Calculated properties

triclinic CaGe₂O₅, -2% biaxial strain in the (100) plane by hybrid DFT (HSE06) (remark: doubtful: two programs disagree under PBEsol) => strain energy 8.819 meV atom⁻¹
Br1 Cl1 in Cmcm by PBEsol+D4 (remark: doubtful: it relaxed to a cell whose proportions differ from the given one's by over 8%; without LO-TO splitting) => ω_max(Γ) 284 1/cm